Computed values

[DFT-r2SCAN] ZnAl3, (110) film, about 8 Å thick ({100} on the underlying cubic axes), with Cd for the outermost Al (remark: doubtful): electronic DOS in a window of about ±0.2 eV centered on the Fermi energy = 0.335 states/eV per atom
[DFT-r2SCAN] tetragonal La3RhSe2 (100) surface in #139, 8.5 Å film (remark: doubtful): electronic DOS in a window of about ±0.2 eV centered on the Fermi energy = 0.645 states/eV per atom
[r²SCAN+rVV10] tetragonal Co2ZnSi (110) surface in #123, 7.6 Å film: electronic DOS in a window of about ±0.2 eV centered on the Fermi energy = 0.738 states/eV per atom
[HSE03] hexagonal MgCu3Zn2 (10-10) surface in #194, 10.8 Å film: electronic DOS in a window of about ±0.2 eV centered on the Fermi energy = 0.305 states/eV per atom